Relaxed structures from a DFT study of Fe on Ir's site at the 1/2⟨110⟩ 60° dislocation in Ir (Fm-3m)

They can include metastable forms and reference structures, such as a clean host or a free molecule. Learned potentials proposed many of the starting structures, and made any amorphous part.

The defect in the dipole's cell (FeIr629, net moment 2.3 μB), relaxed in PBEsol with the first 423 atoms held:
630
Lattice="41.2196 0 -0.6772 1.2199 26.5685 0.7014 0 0 8.1259" pbc="T T T"
Ir 29.19 1.041 -0.292
Ir 24.336 1.26 -0.314
Ir 35.643 3.057 -0.193
Ir 30.854 3.17 -0.224
Ir 26.027 3.374 -0.24
Ir 32.51 5.323 -0.163
Ir 27.737 5.492 -0.171
Ir 22.82 5.698 -0.175
Ir 40.429 3.069 -0.131
Ir 37.247 5.254 -0.142
Ir 34.148 7.5 -0.118
Ir 38.822 7.468 -0.115
Ir 29.502 7.641 -0.119
Ir 24.94 7.872 -0.109
Ir 20.484 8.04 -0.073
Ir 26.536 10.019 -0.053
Ir 16.011 7.983 0.024
Ir 21.998 10.23 -0.01
Ir 28.119 12.183 -0.007
Ir 23.564 12.403 0.025
Ir 17.475 10.246 0.074
Ir 19.005 12.484 0.07
Ir 25.146 14.57 0.064
Ir 15.953 14.682 0.139
Ir 20.551 14.695 0.09
Ir 22.118 16.889 0.12
Ir 12.946 10.178 0.213
Ir 14.444 12.432 0.158
Ir 11.351 14.57 0.23
Ir 23.715 19.074 0.159
Ir 25.382 21.24 0.206
Ir 11.497 7.925 0.259
Ir 9.859 12.287 0.304
Ir 27.056 23.379 0.269
Ir 28.732 25.497 0.338
Ir 23.893 25.694 0.313
Ir 8.376 9.992 0.387
Ir 5.27 12.09 0.448
Ir 6.76 14.384 0.36
Ir 2.274 7.549 0.544
Ir 6.922 7.704 0.468
Ir 3.773 9.811 0.503
Ir 2.463 0.949 0.604
Ir 3.997 3.19 0.607
Ir 0.762 5.301 0.563
Ir 5.506 5.436 0.586
Ir 7.292 1.122 0.678
Ir 8.803 3.365 0.669
Ir 10.305 5.602 0.677
Ir 12.145 1.304 0.775
Ir 17.028 1.386 0.948
Ir 13.699 3.519 0.879
Ir 21.9 1.357 1.022
Ir 18.641 3.585 1.041
Ir 26.766 1.15 1.052
Ir 33.252 3.097 1.143
Ir 28.447 3.265 1.122
Ir 23.597 3.489 1.104
Ir 15.245 5.711 1.092
Ir 38.034 3.048 1.187
Ir 34.88 5.274 1.2
Ir 39.614 5.263 1.228
Ir 30.131 5.398 1.186
Ir 25.317 5.599 1.183
Ir 20.22 5.746 1.175
Ir 36.484 7.469 1.239
Ir 41.159 7.496 1.235
Ir 31.819 7.558 1.235
Ir 27.206 7.746 1.238
Ir 18.258 8.008 1.315
Ir 22.705 7.995 1.259
Ir 28.818 9.905 1.289
Ir 24.265 10.141 1.319
Ir 19.733 10.259 1.379
Ir 25.842 12.299 1.363
Ir 21.284 12.469 1.398
Ir 22.851 14.649 1.43
Ir 6.988 25.452 1.382
Ir 13.752 7.978 1.495
Ir 15.216 10.219 1.49
Ir 16.726 12.467 1.462
Ir 13.652 14.636 1.533
Ir 18.251 14.704 1.465
Ir 24.428 16.827 1.468
Ir 15.171 16.891 1.512
Ir 19.802 16.921 1.481
Ir 12.038 19.034 1.535
Ir 26.037 19 1.513
Ir 16.707 19.131 1.51
Ir 21.382 19.122 1.511
Ir 8.789 21.141 1.481
Ir 13.537 21.285 1.504
Ir 18.272 21.353 1.531
Ir 10.291 23.387 1.456
Ir 15.081 23.522 1.514
Ir 11.82 25.629 1.454
Ir 12.154 12.372 1.579
Ir 9.054 14.484 1.645
Ir 10.546 16.768 1.584
Ir 7.398 18.868 1.626
Ir 23.007 21.306 1.554
Ir 24.653 23.467 1.613
Ir 19.867 23.557 1.579
Ir 16.652 25.742 1.564
Ir 21.483 25.749 1.647
Ir 9.222 7.81 1.74
Ir 10.664 10.097 1.656
Ir 7.565 12.187 1.735
Ir 26.309 25.604 1.682
Ir 6.079 9.893 1.807
Ir 1.602 3.119 1.934
Ir 3.131 5.362 1.928
Ir 4.603 7.618 1.871
Ir 4.875 1.031 1.997
Ir 6.399 3.274 1.99
Ir 7.892 5.521 1.958
Ir 9.719 1.218 2.072
Ir 11.224 3.461 2.081
Ir 14.583 1.353 2.225
Ir 19.468 1.397 2.347
Ir 16.165 3.555 2.34
Ir 12.782 5.647 2.277
Ir 29.19 1.041 2.416
Ir 24.336 1.26 2.395
Ir 21.138 3.581 2.435
Ir 35.643 3.057 2.515
Ir 30.854 3.17 2.485
Ir 26.027 3.374 2.469
Ir 32.51 5.323 2.546
Ir 27.737 5.492 2.538
Ir 17.706 5.741 2.507
Ir 22.82 5.698 2.534
Ir 40.429 3.069 2.577
Ir 37.247 5.254 2.567
Ir 34.148 7.5 2.59
Ir 38.822 7.468 2.594
Ir 29.502 7.641 2.589
Ir 24.94 7.872 2.6
Ir 20.484 8.04 2.636
Ir 16.011 7.983 2.732
Ir 26.536 10.019 2.656
Ir 21.998 10.23 2.698
Ir 28.119 12.183 2.702
Ir 23.564 12.403 2.733
Ir 4.559 25.355 2.693
Ir 17.475 10.246 2.783
Ir 19.005 12.484 2.778
Ir 25.146 14.57 2.772
Ir 15.953 14.682 2.848
Ir 20.551 14.695 2.799
Ir 17.486 16.921 2.847
Ir 22.118 16.889 2.828
Ir 11.166 21.22 2.848
Ir 7.888 23.301 2.78
Ir 12.688 23.464 2.837
Ir 9.407 25.544 2.772
Ir 12.946 10.178 2.922
Ir 14.444 12.432 2.867
Ir 11.351 14.57 2.938
Ir 12.857 16.839 2.896
Ir 9.711 18.96 2.923
Ir 14.371 19.093 2.871
Ir 19.045 19.142 2.863
Ir 23.715 19.074 2.867
Ir 25.382 21.24 2.915
Ir 15.905 21.333 2.87
Ir 20.639 21.343 2.898
Ir 17.475 23.554 2.904
Ir 14.233 25.7 2.857
Ir 11.497 7.925 2.968
Ir 9.859 12.287 3.013
Ir 8.244 16.68 2.993
Ir 27.056 23.379 2.977
Ir 22.258 23.529 2.953
Ir 28.732 25.497 3.046
Ir 23.893 25.694 3.022
Ir 19.07 25.762 2.969
Ir 8.376 9.992 3.096
Ir 6.76 14.384 3.069
Ir 6.922 7.704 3.177
Ir 3.773 9.811 3.212
Ir 5.27 12.09 3.156
Ir 2.463 0.949 3.312
Ir 3.997 3.19 3.316
Ir 0.762 5.301 3.272
Ir 5.506 5.436 3.295
Ir 2.274 7.549 3.253
Ir 7.292 1.122 3.386
Ir 8.803 3.365 3.377
Ir 10.305 5.602 3.386
Ir 12.145 1.304 3.484
Ir 13.699 3.519 3.587
Ir 17.028 1.386 3.657
Ir 21.9 1.357 3.731
Ir 18.641 3.585 3.749
Ir 26.766 1.15 3.761
Ir 28.447 3.265 3.831
Ir 23.597 3.489 3.813
Ir 15.245 5.711 3.801
Ir 38.034 3.048 3.895
Ir 33.252 3.097 3.852
Ir 34.88 5.274 3.908
Ir 39.614 5.263 3.937
Ir 30.131 5.398 3.894
Ir 25.317 5.599 3.892
Ir 20.22 5.746 3.883
Ir 36.484 7.469 3.947
Ir 41.159 7.496 3.944
Ir 31.819 7.558 3.943
Ir 27.206 7.746 3.947
Ir 18.258 8.008 4.023
Ir 22.705 7.995 3.968
Ir 28.818 9.905 3.998
Ir 24.265 10.141 4.028
Ir 19.733 10.259 4.088
Ir 25.842 12.299 4.071
Ir 21.284 12.469 4.106
Ir 22.851 14.649 4.139
Ir 6.988 25.452 4.091
Ir 13.752 7.978 4.203
Ir 15.216 10.219 4.199
Ir 16.726 12.467 4.17
Ir 13.652 14.636 4.241
Ir 18.251 14.704 4.174
Ir 24.428 16.827 4.177
Ir 15.171 16.891 4.221
Ir 19.802 16.921 4.19
Ir 12.038 19.034 4.244
Ir 26.037 19 4.222
Ir 16.707 19.132 4.218
Ir 21.382 19.122 4.219
Ir 8.789 21.141 4.19
Ir 13.537 21.285 4.213
Ir 18.272 21.353 4.239
Ir 10.291 23.387 4.164
Ir 15.081 23.522 4.222
Ir 11.82 25.629 4.163
Ir 12.154 12.372 4.288
Ir 10.546 16.768 4.292
Ir 7.398 18.868 4.335
Ir 23.007 21.306 4.263
Ir 24.653 23.467 4.322
Ir 19.867 23.557 4.287
Ir 16.652 25.742 4.273
Ir 9.222 7.81 4.449
Ir 10.664 10.097 4.365
Ir 7.565 12.187 4.444
Ir 9.054 14.484 4.353
Ir 26.309 25.604 4.39
Ir 21.483 25.749 4.355
Ir 6.079 9.893 4.516
Ir 1.602 3.119 4.642
Ir 3.131 5.362 4.637
Ir 4.603 7.618 4.579
Ir 4.875 1.031 4.705
Ir 6.399 3.274 4.699
Ir 7.892 5.521 4.667
Ir 9.719 1.218 4.78
Ir 11.224 3.461 4.79
Ir 14.583 1.353 4.933
Ir 16.165 3.555 5.048
Ir 12.782 5.647 4.985
Ir 29.19 1.041 5.125
Ir 24.336 1.26 5.103
Ir 19.468 1.397 5.056
Ir 21.138 3.581 5.144
Ir 35.643 3.057 5.224
Ir 30.854 3.17 5.194
Ir 26.027 3.374 5.178
Ir 27.737 5.492 5.246
Ir 17.706 5.741 5.216
Ir 22.82 5.698 5.243
Ir 40.429 3.069 5.286
Ir 32.51 5.323 5.254
Ir 37.247 5.254 5.275
Ir 34.148 7.5 5.299
Ir 38.822 7.468 5.302
Ir 29.502 7.641 5.298
Ir 24.94 7.872 5.308
Ir 20.484 8.04 5.344
Ir 16.011 7.983 5.441
Ir 26.536 10.019 5.365
Ir 21.998 10.23 5.407
Ir 28.119 12.183 5.411
Ir 23.564 12.403 5.442
Ir 4.559 25.355 5.402
Ir 17.475 10.246 5.492
Ir 19.005 12.484 5.487
Ir 25.146 14.57 5.481
Ir 20.551 14.695 5.508
Ir 22.118 16.889 5.537
Ir 7.888 23.301 5.489
Ir 12.688 23.464 5.546
Ir 9.407 25.544 5.481
Ir 12.946 10.178 5.63
Ir 14.444 12.432 5.576
Ir 11.351 14.57 5.647
Ir 15.953 14.682 5.556
Ir 12.857 16.839 5.605
Ir 17.486 16.921 5.556
Ir 9.711 18.96 5.631
Ir 14.371 19.093 5.58
Ir 19.045 19.142 5.572
Ir 23.715 19.074 5.576
Ir 11.166 21.22 5.557
Ir 25.382 21.24 5.623
Ir 15.905 21.333 5.579
Ir 20.639 21.343 5.607
Ir 17.475 23.554 5.613
Ir 14.233 25.7 5.565
Ir 11.497 7.925 5.676
Ir 9.859 12.287 5.722
Ir 8.244 16.68 5.702
Ir 27.056 23.379 5.686
Ir 22.258 23.529 5.662
Ir 23.893 25.694 5.73
Ir 19.07 25.762 5.678
Ir 8.376 9.992 5.804
Ir 6.76 14.384 5.778
Ir 28.732 25.497 5.755
Ir 6.922 7.704 5.885
Ir 3.773 9.811 5.921
Ir 5.27 12.09 5.865
Ir 2.463 0.949 6.021
Ir 3.997 3.19 6.024
Ir 0.762 5.301 5.981
Ir 5.506 5.436 6.003
Ir 2.274 7.549 5.961
Ir 7.292 1.122 6.095
Ir 8.803 3.365 6.086
Ir 10.305 5.602 6.094
Ir 12.145 1.304 6.192
Ir 13.699 3.519 6.296
Ir 17.028 1.386 6.366
Ir 21.9 1.357 6.439
Ir 26.766 1.15 6.47
Ir 28.447 3.265 6.539
Ir 23.597 3.489 6.521
Ir 18.641 3.585 6.458
Ir 15.245 5.711 6.509
Ir 38.034 3.048 6.604
Ir 33.252 3.097 6.561
Ir 34.88 5.274 6.617
Ir 39.614 5.263 6.645
Ir 30.131 5.398 6.603
Ir 25.317 5.599 6.6
Ir 20.22 5.746 6.592
Ir 36.484 7.469 6.656
Ir 41.159 7.496 6.652
Ir 31.819 7.558 6.652
Ir 27.206 7.746 6.655
Ir 18.258 8.008 6.732
Ir 22.705 7.995 6.677
Ir 28.818 9.905 6.707
Ir 24.265 10.141 6.737
Ir 19.733 10.259 6.796
Ir 25.842 12.299 6.78
Ir 21.284 12.469 6.815
Ir 22.851 14.649 6.848
Ir 6.988 25.452 6.799
Ir 13.752 7.978 6.912
Ir 15.216 10.219 6.908
Ir 16.726 12.467 6.879
Ir 18.251 14.704 6.882
Ir 24.428 16.827 6.886
Ir 15.171 16.891 6.929
Ir 19.802 16.921 6.899
Ir 26.037 19 6.931
Ir 16.707 19.132 6.927
Ir 21.382 19.122 6.928
Ir 8.789 21.141 6.899
Ir 13.537 21.285 6.922
Ir 18.272 21.353 6.948
Ir 10.291 23.387 6.873
Ir 15.081 23.522 6.931
Ir 11.82 25.629 6.871
Ir 12.154 12.372 6.997
Ir 13.652 14.636 6.95
Ir 10.546 16.768 7.001
Ir 7.398 18.868 7.043
Ir 12.038 19.034 6.952
Ir 23.007 21.306 6.971
Ir 24.653 23.467 7.03
Ir 19.867 23.557 6.996
Ir 16.652 25.742 6.982
Ir 10.664 10.097 7.074
Ir 9.054 14.484 7.062
Ir 26.309 25.604 7.099
Ir 21.483 25.749 7.064
Ir 9.222 7.81 7.158
Ir 6.079 9.893 7.224
Ir 7.565 12.187 7.153
Ir 3.131 5.362 7.346
Ir 4.603 7.618 7.288
Ir 4.875 1.031 7.414
Ir 1.602 3.119 7.351
Ir 6.399 3.274 7.407
Ir 7.892 5.521 7.376
Ir 9.719 1.218 7.489
Ir 11.224 3.461 7.498
Ir 14.583 1.353 7.642
Ir 12.782 5.647 7.694
Ir 19.468 1.397 7.765
Ir 16.165 3.555 7.757
Ir 21.138 3.581 7.852
Ir 17.706 5.741 7.925
Ir 4.559 25.355 8.11
Ir 7.888 23.301 8.198
Ir 9.407 25.544 8.19
Ir 12.857 16.839 8.313
Ir 17.486 16.921 8.265
Ir 9.711 18.96 8.34
Ir 14.371 19.093 8.289
Ir 19.045 19.142 8.28
Ir 11.166 21.22 8.266
Ir 15.905 21.333 8.287
Ir 20.639 21.343 8.316
Ir 12.688 23.464 8.254
Ir 17.475 23.554 8.321
Ir 14.233 25.7 8.274
Ir 8.244 16.68 8.411
Ir 22.258 23.529 8.371
Ir 19.07 25.762 8.387
Ir 34.021 0.872 -0.261
Ir 38.846 0.853 -0.192
Ir 35.734 9.693 -0.085
Ir 40.366 9.701 -0.111
Ir 31.114 9.812 -0.073
Ir 37.292 11.904 -0.064
Ir 38.823 14.136 -0.055
Ir 40.329 16.385 -0.076
Ir 41.793 18.629 -0.058
Ir 32.695 11.989 -0.032
Ir 34.266 14.153 0.003
Ir 29.712 14.354 0.037
Ir 35.833 16.345 0.028
Ir 31.296 16.515 0.081
Ir 26.73 16.741 0.108
Fe 37.306 18.586 0.096
Ir 32.884 18.657 0.139
Ir 28.346 18.904 0.157
Ir 35.236 20.861 0.216
Ir 30.177 21.049 0.21
Ir 40.232 20.877 0.268
Ir 36.837 23.002 0.34
Ir 31.899 23.16 0.284
Ir 3.661 16.478 0.443
Ir 38.459 25.211 0.427
Ir 33.595 25.28 0.364
Ir 2.17 14.213 0.515
Ir 41.776 23.07 0.461
Ir 0.67 11.954 0.552
Ir 36.431 0.845 1.12
Ir 31.609 0.942 1.075
Ir 33.42 9.738 1.276
Ir 38.051 9.682 1.259
Ir 34.992 11.922 1.309
Ir 39.59 11.913 1.263
Ir 30.401 12.075 1.334
Ir 36.548 14.124 1.333
Ir 41.101 14.164 1.253
Ir 38.07 16.375 1.325
Ir 2.132 25.275 1.275
Ir 31.988 14.243 1.375
Ir 27.432 14.468 1.405
Ir 33.565 16.407 1.412
Ir 39.504 18.62 1.372
Ir 3.98 20.982 1.361
Ir 5.482 23.21 1.393
Ir 29.019 16.634 1.451
Ir 35.13 18.563 1.454
Ir 30.629 18.787 1.504
Ir 37.773 20.835 1.58
Ir 32.632 20.94 1.565
Ir 27.769 21.152 1.564
Ir 29.472 23.274 1.63
Ir 5.948 16.579 1.709
Ir 34.344 23.047 1.656
Ir 39.313 23.037 1.736
Ir 36.027 25.214 1.746
Ir 31.159 25.387 1.703
Ir 4.465 14.288 1.793
Ir 2.832 18.654 1.848
Ir 40.906 25.238 1.842
Ir 0.048 0.884 1.905
Ir 1.461 9.748 1.895
Ir 2.971 12.012 1.86
Ir 1.379 16.413 1.884
Ir 34.021 0.871 2.449
Ir 1.474 20.936 2.418
Ir 38.847 0.853 2.517
Ir 35.734 9.693 2.623
Ir 40.366 9.704 2.599
Ir 31.113 9.81 2.636
Ir 37.291 11.899 2.644
Ir 40.33 16.386 2.632
Ir 41.789 18.629 2.642
Ir 32.692 11.984 2.677
Ir 38.824 14.132 2.653
Ir 34.267 14.157 2.71
Ir 29.712 14.353 2.745
Ir 35.827 16.352 2.735
Ir 3.047 23.111 2.674
Ir 31.294 16.514 2.79
Ir 26.73 16.742 2.816
Ir 37.308 18.573 2.802
Ir 32.881 18.652 2.839
Ir 6.396 21.055 2.813
Ir 28.349 18.904 2.866
Ir 35.209 20.864 2.924
Ir 30.175 21.049 2.919
Ir 40.23 20.88 2.976
Ir 36.828 23.005 3.049
Ir 31.898 23.16 2.993
Ir 5.1 18.756 3.076
Ir 38.46 25.21 3.135
Ir 33.595 25.28 3.073
Ir 2.17 14.214 3.223
Ir 3.661 16.478 3.152
Ir 41.774 23.071 3.169
Ir 0.67 11.954 3.261
Ir 36.431 0.845 3.829
Ir 31.609 0.941 3.783
Ir 33.42 9.737 3.984
Ir 38.051 9.681 3.968
Ir 34.992 11.924 4.017
Ir 39.588 11.922 3.972
Ir 30.401 12.074 4.043
Ir 36.547 14.121 4.042
Ir 41.103 14.165 3.961
Ir 38.084 16.351 4.047
Ir 2.131 25.275 3.984
Ir 31.988 14.242 4.084
Ir 27.433 14.469 4.114
Ir 33.562 16.406 4.123
Ir 39.544 18.62 4.105
Ir 3.975 20.981 4.068
Ir 5.481 23.209 4.101
Ir 29.02 16.636 4.16
Ir 35.094 18.567 4.184
Ir 30.641 18.789 4.215
Ir 37.769 20.849 4.3
Ir 32.637 20.94 4.273
Ir 27.77 21.152 4.273
Ir 29.471 23.274 4.339
Ir 5.948 16.579 4.418
Ir 34.34 23.049 4.365
Ir 39.313 23.038 4.447
Ir 31.158 25.387 4.411
Ir 4.465 14.288 4.502
Ir 36.027 25.211 4.455
Ir 0.048 0.884 4.614
Ir 1.461 9.749 4.604
Ir 2.971 12.012 4.568
Ir 1.379 16.413 4.592
Ir 2.822 18.655 4.559
Ir 40.906 25.239 4.552
Ir 1.47 20.937 5.126
Ir 34.021 0.871 5.157
Ir 38.847 0.853 5.225
Ir 35.734 9.693 5.332
Ir 40.366 9.704 5.305
Ir 31.114 9.81 5.345
Ir 40.335 16.384 5.342
Ir 37.292 11.898 5.353
Ir 32.692 11.984 5.384
Ir 38.825 14.127 5.36
Ir 34.267 14.157 5.421
Ir 35.827 16.354 5.45
Ir 41.796 18.63 5.365
Ir 3.047 23.11 5.384
Ir 29.712 14.354 5.454
Ir 31.295 16.515 5.5
Ir 26.73 16.741 5.525
Ir 37.309 18.567 5.505
Ir 6.396 21.055 5.521
Ir 32.884 18.657 5.568
Ir 28.349 18.904 5.573
Ir 35.204 20.864 5.632
Ir 30.178 21.049 5.627
Ir 40.221 20.875 5.684
Ir 31.899 23.16 5.701
Ir 5.098 18.757 5.783
Ir 36.831 23.004 5.759
Ir 38.459 25.209 5.844
Ir 33.595 25.28 5.782
Ir 2.17 14.213 5.932
Ir 3.66 16.479 5.86
Ir 41.768 23.069 5.877
Ir 0.67 11.954 5.969
Ir 36.431 0.845 6.537
Ir 31.609 0.942 6.492
Ir 33.42 9.738 6.693
Ir 38.05 9.682 6.677
Ir 34.993 11.923 6.725
Ir 39.59 11.913 6.683
Ir 41.101 14.163 6.672
Ir 2.129 25.274 6.693
Ir 30.402 12.076 6.752
Ir 36.548 14.123 6.75
Ir 31.989 14.244 6.792
Ir 27.432 14.468 6.823
Ir 33.565 16.409 6.834
Ir 38.077 16.368 6.764
Ir 39.507 18.631 6.847
Ir 3.979 20.982 6.778
Ir 5.482 23.21 6.81
Ir 29.019 16.635 6.869
Ir 35.138 18.566 6.917
Ir 30.629 18.787 6.924
Ir 37.746 20.813 7.022
Ir 32.634 20.941 6.984
Ir 27.77 21.152 6.981
Ir 29.471 23.274 7.047
Ir 5.947 16.579 7.126
Ir 34.345 23.048 7.075
Ir 31.159 25.386 7.119
Ir 4.465 14.288 7.21
Ir 39.302 23.031 7.155
Ir 36.028 25.214 7.164
Ir 0.046 0.883 7.323
Ir 1.461 9.748 7.312
Ir 2.971 12.012 7.277
Ir 1.379 16.413 7.303
Ir 2.832 18.654 7.269
Ir 40.901 25.235 7.261
Ir 1.47 20.935 7.833
Ir 3.047 23.11 8.092
Ir 6.397 21.055 8.229
Ir 5.102 18.757 8.493
